* c-Si, defect pair of the vacancy and a fluorine interstitial defect, lowest-energy configuration for each charge state: HSE06 thermodynamic transition level ε(+1/0) relative to the valence band maximum at a hydrostatic volumetric strain of -1.5% 0.339 eV, charge transition level ε(+1/0) relative to the VBM at +2% biaxial strain in the (001) plane, most favorable defect orientation 0.228 eV
* Cu$_{2}$O [Pn$\bar{3}$m, #224], substitutional zinc on the copper site, lowest-energy configuration for each charge state: HSE06 (remark: the supercell may bias an open shell's anisotropy; a charge isn't stable at this strain; not checked against measurements) thermodynamic transition level ε(0/-1) relative to the valence band maximum at a hydrostatic volumetric strain of -1.5% 2.011 eV, thermodynamic transition level ε(0/-1) relative to the valence band maximum at a hydrostatic volumetric strain of +1.5% 1.988 eV, charge transition level ε(0/-1) relative to the VBM at -2% biaxial strain in the (001) plane, most favorable defect orientation 1.937 eV, charge transition level ε(0/-1) relative to the VBM at +2% biaxial strain in the (001) plane, most favorable defect orientation 1.877 eV, CTL (0/-1) from the valence band edge at -1% strain, [110] uniaxial loading, most favourable orientation 1.982 eV, CTL (0/-1) from the valence band edge at +1% strain, [110] uniaxial loading, most favourable orientation 1.977 eV
* B4 ZnO, defect pair of substitutional silicon on the zinc site and a zinc monovacancy, lowest-energy configuration for each charge state: HSE06 (remark: not checked against measurements) thermodynamic transition level ε(+1/0) relative to the valence band maximum at a hydrostatic volumetric strain of -1.5% 0.531 eV, thermodynamic transition level ε(+1/0) relative to the valence band maximum at a hydrostatic volumetric strain of +1.5% 0.605 eV, CTL (+1/0) referenced to the valence band edge, -2% in-plane biaxial strain on (001) 0.505 eV, CTL (+1/0) referenced to the valence band edge, +2% in-plane biaxial strain on (001) 0.627 eV, CTL (+1/0) from the valence band edge at -1% strain, [100] uniaxial loading, most favourable orientation 0.549 eV, CTL (+1/0) from the valence band edge at +1% strain, [100] uniaxial loading, most favourable orientation 0.567 eV
* α-quartz SiO$_{2}$, defect pair of substitutional phosphorus on the silicon site and an oxygen monovacancy, lowest-energy configuration for each charge state: HSE06 (remark: the supercell may bias an open shell's anisotropy; its two charges lie on unlike sites or axes; not checked against measurements) thermodynamic transition level ε(+1/0) relative to the valence band maximum at a hydrostatic volumetric strain of -1.5% 5.477 eV, thermodynamic transition level ε(+1/0) relative to the valence band maximum at a hydrostatic volumetric strain of +1.5% 5.343 eV, CTL (+1/0) referenced to the valence band edge, -2% in-plane biaxial strain on (001) 5.490 eV, CTL (+1/0) from the valence band edge at -1% strain, [100] uniaxial loading, most favourable orientation 5.461 eV, CTL (+1/0) from the valence band edge at +1% strain, [100] uniaxial loading, most favourable orientation 5.394 eV
* wurtzite GaN [P6$_{3}$mc, #186], platinum interstitial defect, lowest-energy configuration for each charge state: HSE06 (remark: not checked against measurements) thermodynamic transition level ε(+1/0) relative to the valence band maximum at a hydrostatic volumetric strain of -1.5% 1.191 eV, thermodynamic transition level ε(+1/0) relative to the valence band maximum at a hydrostatic volumetric strain of +1.5% 1.184 eV, CTL (+1/0) referenced to the valence band edge, -2% in-plane biaxial strain on (001) 1.228 eV, CTL (+1/0) referenced to the valence band edge, +2% in-plane biaxial strain on (001) 1.037 eV, CTL (+1/0) from the valence band edge at -1% strain, [100] uniaxial loading, most favourable orientation 1.129 eV, CTL (+1/0) from the valence band edge at +1% strain, [100] uniaxial loading, most favourable orientation 1.140 eV
* monoclinic HfO$_{2}$, defect pair of substitutional titanium on the hafnium site and a nitrogen interstitial defect, lowest-energy configuration for each charge state: HSE06 (remark: not checked against measurements) thermodynamic transition level ε(+1/-1) relative to the valence band maximum at a hydrostatic volumetric strain of -1.5% 2.731 eV, thermodynamic transition level ε(+1/-1) relative to the valence band maximum at a hydrostatic volumetric strain of +1.5% 2.619 eV, CTL (+1/-1) referenced to the valence band edge, -2% in-plane biaxial strain on (001) 2.636 eV, CTL (+1/-1) referenced to the valence band edge, +2% in-plane biaxial strain on (001) 2.723 eV, CTL (+1/-1) referenced to the valence band edge at -1% strain, uniaxial loading along [100] 2.712 eV, CTL (+1/-1) referenced to the valence band edge at +1% strain, uniaxial loading along [100] 2.621 eV
* 4H-SiC [P6$_{3}$mc, #186], defect pair of a hydrogen interstitial defect and a nitrogen interstitial defect, lowest-energy configuration for each charge state: HSE06 (remark: not checked against measurements) thermodynamic transition level ε(+1/0) relative to the valence band maximum at a hydrostatic volumetric strain of -1.5% 0.588 eV, thermodynamic transition level ε(+1/0) relative to the valence band maximum at a hydrostatic volumetric strain of +1.5% 0.558 eV, CTL (+1/0) referenced to the valence band edge, -2% in-plane biaxial strain on (001) 0.589 eV, CTL (+1/0) referenced to the valence band edge, +2% in-plane biaxial strain on (001) 0.387 eV, CTL (+1/0) from the valence band edge at -1% strain, [100] uniaxial loading, most favourable orientation 0.487 eV, CTL (+1/0) from the valence band edge at +1% strain, [100] uniaxial loading, most favourable orientation 0.501 eV
* wurtzite AlN, substitutional phosphorus on the aluminum site, lowest-energy configuration for each charge state: HSE06 (remark: not checked against measurements) thermodynamic transition level ε(0/-2) relative to the valence band maximum at a hydrostatic volumetric strain of -1.5% 4.790 eV, thermodynamic transition level ε(0/-2) relative to the valence band maximum at a hydrostatic volumetric strain of +1.5% 4.636 eV, CTL (0/-2) referenced to the valence band edge, -2% in-plane biaxial strain on (001) 5.069 eV, CTL (0/-2) referenced to the valence band edge, +2% in-plane biaxial strain on (001) 4.309 eV, CTL (0/-2) from the valence band edge at -1% strain, [100] uniaxial loading, most favourable orientation 4.750 eV, CTL (0/-2) from the valence band edge at +1% strain, [100] uniaxial loading, most favourable orientation 4.624 eV
* β-Si3N4 [P63/m], O on N's site next to a vacancy of N, in its lowest form at each charge: HSE06 (remark: the supercell may bias an open shell's anisotropy; its two charges lie on unlike sites or axes; not checked against measurements) thermodynamic transition level ε(0/-1) relative to the valence band maximum at a hydrostatic volumetric strain of -1.5% 4.171 eV, thermodynamic transition level ε(0/-1) relative to the valence band maximum at a hydrostatic volumetric strain of +1.5% 4.131 eV, CTL (0/-1) referenced to the valence band edge, -2% in-plane biaxial strain on (001) 3.744 eV, CTL (0/-1) referenced to the valence band edge, +2% in-plane biaxial strain on (001) 4.618 eV, CTL (0/-1) from the valence band edge at -1% strain, [100] uniaxial loading, most favourable orientation 4.182 eV, CTL (0/-1) from the valence band edge at +1% strain, [100] uniaxial loading, most favourable orientation 4.318 eV
* beta-Ga2O3 [C2/m], C on O's site next to interstitial H, in its lowest form at each charge: HSE06 (remark: its two charges lie on unlike sites or axes; not checked against measurements) thermodynamic transition level ε(+3/+1) relative to the valence band maximum at a hydrostatic volumetric strain of -1.5% 2.335 eV, thermodynamic transition level ε(+3/+1) relative to the valence band maximum at a hydrostatic volumetric strain of +1.5% 2.342 eV, CTL (+3/+1) referenced to the valence band edge, +2% in-plane biaxial strain on (001) 1.972 eV, CTL (+3/+1) referenced to the valence band edge at -1% strain, uniaxial loading along [100] 2.453 eV, CTL (+3/+1) referenced to the valence band edge at +1% strain, uniaxial loading along [100] 2.222 eV
* sphalerite (ZnS), substitutional copper on the zinc site, lowest-energy configuration for each charge state: HSE06 (remark: not checked against measurements) thermodynamic transition level ε(0/-1) relative to the valence band maximum at a hydrostatic volumetric strain of -1.5% 1.060 eV, thermodynamic transition level ε(0/-1) relative to the valence band maximum at a hydrostatic volumetric strain of +1.5% 1.079 eV, charge transition level ε(0/-1) relative to the VBM at -2% biaxial strain in the (001) plane, most favorable defect orientation 1.046 eV, charge transition level ε(0/-1) relative to the VBM at +2% biaxial strain in the (001) plane, most favorable defect orientation 1.070 eV, CTL (0/-1) from the valence band edge at -1% strain, [110] uniaxial loading, most favourable orientation 1.043 eV, CTL (0/-1) from the valence band edge at +1% strain, [110] uniaxial loading, most favourable orientation 1.070 eV
* monoclinic ZrO2 [P21/c], Li on Zr's site, in its lowest form at each charge: HSE06 (remark: not checked against measurements) thermodynamic transition level ε(-1/-3) relative to the valence band maximum at a hydrostatic volumetric strain of -1.5% 1.767 eV, thermodynamic transition level ε(-1/-3) relative to the valence band maximum at a hydrostatic volumetric strain of +1.5% 1.691 eV, CTL (-1/-3) referenced to the valence band edge, -2% in-plane biaxial strain on (001) 1.932 eV, CTL (-1/-3) referenced to the valence band edge at -1% strain, uniaxial loading along [100] 1.756 eV, CTL (-1/-3) referenced to the valence band edge at +1% strain, uniaxial loading along [100] 1.701 eV
* α-Al$_{2}$O$_{3}$ [R$\bar{3}$c, #167], substitutional lithium on the aluminum site, lowest-energy configuration for each charge state: HSE06 (remark: the supercell may bias an open shell's anisotropy; not checked against measurements) thermodynamic transition level ε(-1/-2) relative to the valence band maximum at a hydrostatic volumetric strain of -1.5% 1.477 eV, thermodynamic transition level ε(-1/-2) relative to the valence band maximum at a hydrostatic volumetric strain of +1.5% 1.458 eV, CTL (-1/-2) referenced to the valence band edge, -2% in-plane biaxial strain on (001) 1.431 eV, CTL (-1/-2) referenced to the valence band edge, +2% in-plane biaxial strain on (001) 1.311 eV, CTL (-1/-2) from the valence band edge at -1% strain, [100] uniaxial loading, most favourable orientation 1.461 eV, CTL (-1/-2) from the valence band edge at +1% strain, [100] uniaxial loading, most favourable orientation 1.439 eV
* rhombohedral perovskite LaAlO$_{3}$, lanthanum monovacancy, lowest-energy configuration for each charge state: HSE06 (remark: rough, as the host's stress is far from linear; the supercell may bias an open shell's anisotropy; not checked against measurements) thermodynamic transition level ε(-1/-2) relative to the valence band maximum at a hydrostatic volumetric strain of -1.5% 0.653 eV, thermodynamic transition level ε(-1/-2) relative to the valence band maximum at a hydrostatic volumetric strain of +1.5% 0.657 eV, CTL (-1/-2) referenced to the valence band edge, +2% in-plane biaxial strain on (001) 0.624 eV, CTL (-1/-2) from the valence band edge at -1% strain, [100] uniaxial loading, most favourable orientation 0.576 eV
* cubic Y2O3 [Ia-3], Si on Y's site, in its lowest form at each charge: HSE06 (remark: not checked against measurements) thermodynamic transition level ε(+1/-1) relative to the valence band maximum at a hydrostatic volumetric strain of -1.5% 4.772 eV, thermodynamic transition level ε(+1/-1) relative to the valence band maximum at a hydrostatic volumetric strain of +1.5% 4.612 eV, charge transition level ε(+1/-1) relative to the VBM at -2% biaxial strain in the (001) plane, most favorable defect orientation 4.783 eV, charge transition level ε(+1/-1) relative to the VBM at +2% biaxial strain in the (001) plane, most favorable defect orientation 4.560 eV, CTL (+1/-1) from the valence band edge at -1% strain, [110] uniaxial loading, most favourable orientation 4.672 eV, CTL (+1/-1) from the valence band edge at +1% strain, [110] uniaxial loading, most favourable orientation 4.647 eV
* C [Fd$\bar{3}$m, #227], substitutional scandium, lowest-energy configuration for each charge state: HSE06 thermodynamic transition level ε(0/-1) relative to the valence band maximum at a hydrostatic volumetric strain of -1.5% 2.085 eV, thermodynamic transition level ε(0/-1) relative to the valence band maximum at a hydrostatic volumetric strain of +1.5% 2.014 eV, charge transition level ε(0/-1) relative to the VBM at -2% biaxial strain in the (001) plane, most favorable defect orientation 2.030 eV, charge transition level ε(0/-1) relative to the VBM at +2% biaxial strain in the (001) plane, most favorable defect orientation 1.802 eV, CTL (0/-1) from the valence band edge at -1% strain, [110] uniaxial loading, most favourable orientation 2.114 eV, CTL (0/-1) from the valence band edge at +1% strain, [110] uniaxial loading, most favourable orientation 2.101 eV
* InGaZnO$_{4}$ [P2/m, #10], defect pair of substitutional aluminum on the gallium site and a fluorine interstitial defect, cation-ordered cell, minimum-energy defect configuration for every charge state: HSE06 (remark: the supercell may bias an open shell's anisotropy; not checked against measurements) thermodynamic transition level ε(0/-1) relative to the valence band maximum at a hydrostatic volumetric strain of -1.5% 0.955 eV, thermodynamic transition level ε(0/-1) relative to the valence band maximum at a hydrostatic volumetric strain of +1.5% 1.066 eV, CTL (0/-1) referenced to the valence band edge, -2% in-plane biaxial strain on (001) 0.977 eV, CTL (0/-1) referenced to the valence band edge, +2% in-plane biaxial strain on (001) 0.948 eV, CTL (0/-1) referenced to the valence band edge at -1% strain, uniaxial loading along [100] 0.992 eV, CTL (0/-1) referenced to the valence band edge at +1% strain, uniaxial loading along [100] 1.031 eV
* hexagonal La$_{2}$O$_{3}$, defect pair of substitutional nitrogen on the oxygen site and an oxygen monovacancy, lowest-energy configuration for each charge state: HSE06 (remark: the supercell may bias an open shell's anisotropy; not checked against measurements) thermodynamic transition level ε(0/-1) relative to the valence band maximum at a hydrostatic volumetric strain of -1.5% 4.367 eV, thermodynamic transition level ε(0/-1) relative to the valence band maximum at a hydrostatic volumetric strain of +1.5% 4.283 eV, CTL (0/-1) referenced to the valence band edge, -2% in-plane biaxial strain on (001) 4.277 eV, CTL (0/-1) referenced to the valence band edge, +2% in-plane biaxial strain on (001) 4.256 eV, CTL (0/-1) from the valence band edge at -1% strain, [100] uniaxial loading, most favourable orientation 4.290 eV, CTL (0/-1) from the valence band edge at +1% strain, [100] uniaxial loading, most favourable orientation 4.309 eV
* zinc-blende ZnSe [F-43m], interstitial H, in its lowest form at each charge: HSE06 (remark: not checked against measurements) thermodynamic transition level ε(+1/-1) relative to the valence band maximum at a hydrostatic volumetric strain of -1.5% 1.725 eV, thermodynamic transition level ε(+1/-1) relative to the valence band maximum at a hydrostatic volumetric strain of +1.5% 1.794 eV, charge transition level ε(+1/-1) relative to the VBM at +2% biaxial strain in the (001) plane, most favorable defect orientation 1.706 eV, CTL (+1/-1) from the valence band edge at -1% strain, [110] uniaxial loading, most favourable orientation 1.702 eV, CTL (+1/-1) from the valence band edge at +1% strain, [110] uniaxial loading, most favourable orientation 1.747 eV
* zincblende Si$_{0.5}$Ge$_{0.5}$, manganese interstitial defect, atomically ordered alloy, global-minimum geometry for each charge state q: HSE06 (remark: not checked against measurements) thermodynamic transition level ε(+2/+1) relative to the valence band maximum at a hydrostatic volumetric strain of -1.5% 0.343 eV, thermodynamic transition level ε(+2/+1) relative to the valence band maximum at a hydrostatic volumetric strain of +1.5% 0.410 eV, charge transition level ε(+2/+1) relative to the VBM at -2% biaxial strain in the (001) plane, most favorable defect orientation 0.195 eV, charge transition level ε(+2/+1) relative to the VBM at +2% biaxial strain in the (001) plane, most favorable defect orientation 0.232 eV, CTL (+2/+1) from the valence band edge at -1% strain, [110] uniaxial loading, most favourable orientation 0.283 eV, CTL (+2/+1) from the valence band edge at +1% strain, [110] uniaxial loading, most favourable orientation 0.342 eV
* zircon (ZrSiO$_{4}$), zirconium monovacancy, lowest-energy configuration for each charge state: HSE06 (remark: a doubtful state; not checked against measurements) thermodynamic transition level ε(-2/-4) relative to the valence band maximum at a hydrostatic volumetric strain of -1.5% 2.151 eV, thermodynamic transition level ε(-2/-4) relative to the valence band maximum at a hydrostatic volumetric strain of +1.5% 2.013 eV, CTL (-2/-4) referenced to the valence band edge, -2% in-plane biaxial strain on (001) 2.186 eV, CTL (-2/-4) referenced to the valence band edge, +2% in-plane biaxial strain on (001) 2.000 eV, CTL (-2/-4) from the valence band edge at -1% strain, [100] uniaxial loading, most favourable orientation 2.133 eV, CTL (-2/-4) from the valence band edge at +1% strain, [100] uniaxial loading, most favourable orientation 2.088 eV
* hafnon (HfSiO$_{4}$), defect pair of substitutional boron on the silicon site and an oxygen monovacancy, lowest-energy configuration for each charge state: HSE06 (remark: the supercell may bias an open shell's anisotropy; not checked against measurements) thermodynamic transition level ε(+2/+1) relative to the valence band maximum at a hydrostatic volumetric strain of -1.5% 0.076 eV, thermodynamic transition level ε(+2/+1) relative to the valence band maximum at a hydrostatic volumetric strain of +1.5% 0.232 eV, CTL (+2/+1) referenced to the valence band edge, -2% in-plane biaxial strain on (001) 0.089 eV, CTL (+2/+1) from the valence band edge at -1% strain, [100] uniaxial loading, most favourable orientation 0.151 eV, CTL (+2/+1) from the valence band edge at +1% strain, [100] uniaxial loading, most favourable orientation 0.180 eV
* α-quartz GeO2 [P3121], vacancy of O next to a vacancy of O, in its lowest form at each charge: HSE06 (remark: the supercell may bias an open shell's anisotropy; its two charges lie on unlike sites or axes; not checked against measurements) thermodynamic transition level ε(0/-1) relative to the valence band maximum at a hydrostatic volumetric strain of -1.5% 5.220 eV, thermodynamic transition level ε(0/-1) relative to the valence band maximum at a hydrostatic volumetric strain of +1.5% 5.126 eV, CTL (0/-1) referenced to the valence band edge, -2% in-plane biaxial strain on (001) 5.242 eV, CTL (0/-1) referenced to the valence band edge, +2% in-plane biaxial strain on (001) 5.068 eV, CTL (0/-1) from the valence band edge at -1% strain, [100] uniaxial loading, most favourable orientation 5.201 eV, CTL (0/-1) from the valence band edge at +1% strain, [100] uniaxial loading, most favourable orientation 5.170 eV
* cubic In$_{2}$O$_{3}$, oxygen monovacancy, lowest-energy configuration for each charge state: HSE06 (remark: the supercell may bias an open shell's anisotropy; not checked against measurements) thermodynamic transition level ε(+2/+1) relative to the valence band maximum at a hydrostatic volumetric strain of -1.5% 2.508 eV, thermodynamic transition level ε(+2/+1) relative to the valence band maximum at a hydrostatic volumetric strain of +1.5% 2.523 eV, charge transition level ε(+2/+1) relative to the VBM at -2% biaxial strain in the (001) plane, most favorable defect orientation 2.462 eV, CTL (+2/+1) from the valence band edge at -1% strain, [110] uniaxial loading, most favourable orientation 2.521 eV, CTL (+2/+1) from the valence band edge at +1% strain, [110] uniaxial loading, most favourable orientation 2.525 eV